Simulation summary

| formula | system | functional | remark | mixing enthalpy ΔH$_{mix}$ with respect to InGaSSe and InGaSTe in the same 2D structure [meV per atom] |
|---|---|---|---|---|
| In$_{3}$Ga$_{3}$S$_{3}$TeSe$_{2}$ | two-dimensional (2D) nanosheet | PET-OMAD-S (machine-learned potential) | doubtful: the cell and its end members may not have kept one structure | -3.071 |